Calculated properties

[r2SCAN+U] TlMoF6 in Immm (remark: the magnetic order is undecided): largest atomic moment = 0.53 μB, magnetisation = 0.06 T, lead of parallel spins over the best other order = 0.0 meV per magnetic atom
[r2SCAN] Mn2RuBe in F-43m: largest atomic moment = 3.35 μB, magnetisation = 0.01 T, size of the spin polarisation at Fermi level = 85 %, lead of parallel spins over the best other order = -283.7 meV per magnetic atom
[PBE] Li10Mn2O7 in #5: largest atomic moment = 3.84 μB, magnetisation = 0.64 T
[r2SCAN] UIrGe in Pnma: largest atomic moment = 1.94 μB, magnetisation = 0.00 T, size of the spin polarisation at Fermi level = 0.0 %, lead of parallel spins over the best other order = -48 meV per magnetic atom; vs lab value: ordered moment 0.36 μB (TiNiSi type, single crystal, for U, 1.8 K, neutron diffraction)